Calculated properties

Formula  Space group  System  Method  Remark  Result
Cr3W  Fm-3m  neutral tungsten-on-chromium antisite (W_{Cr}) (next to 8 Cr), calculated in a cell of 32 atoms  BEEF-vdW  doubtful  DOS within ~0.4 eV of EF 0.723 states/eV per atom; net magnetic moment of the simulation cell (spin only) 1.51 Bohr magnetons
Cr3Si-type Mo3Si  -  copper substituting for silicon (Cu_{Si}), site fraction 1/8  r²SCAN+rVV10  -  DOS within ~0.4 eV of EF 0.447 states/eV per atom